Calculated properties

Formula & System & Functional & Remark & Quadrupole coupling C_Q of ⁷¹Ga [MHz] & Field-gradient asymmetry η \\
\hline
non-crystalline InGaZnO₄ formed by cooling at 270 kelvin per picosecond & Ga atom (bonded to 4 O at 1.82 to 1.87 Å), quenched sample no. 2, free of defects & DFT (r2SCAN) & such values missed their lab check; a learned potential made the glass & 9.4 & 0.78 \\